Computed values

hybrid DFT (HSE06) gives a (100)-oriented LaPtGe3 surface (I4mm) (4.5 Å film) (remark: doubtful: it includes the strain energy of another functional's geometry) an E_surf of 0.9 J m-2.
DFT (LDA) gives LaC8 (P6/mmm) a N(E) within ~0.2 eV of E_F of 0.197 states/eV per atom.
DFT-PBEsol gives NiCu4Al2 (Cm) an enthalpy of formation of -0.2 eV per atom.
DFT (r2SCAN) predicts that the (100) surface of HfGe (Cmcm) (9.3 Å film) has an average nearest-neighbor distance of 2.665 Å, a separation of the film's two opposite outermost atomic planes of 7.957 Å and a smallest interatomic separation of 2.624 Å.
DFT (r2SCAN) predicts that the Mn_{Li} defect (site 1 of 3) in Li7TaO6 (R3) (1 in 14) has a lattice parameter a of 5.509 Å, a unit-cell parameter c of 14.87 Å, an average distance from the impurity site to the 3 nearest atoms of 2.171 Å and a lattice volume change on a per-atom basis of 1.750 %.
DFT (LDA) predicts that ordered Ta0.5Nb0.5As2 (P1) has a theoretical E_g of 0.0 eV.
DFT-PBEsol predicts that a (100)-oriented SrMgGe surface (Pnma) (7.8 Å film) has an electron affinity (EA) of 2.8 eV.
PET-OMat-S (machine-learned potential) predicts that a (11-20)-oriented Sc2ZrN2 surface (R-3m) (9.6 Å film) has an E_surf of 1.7 J m-2.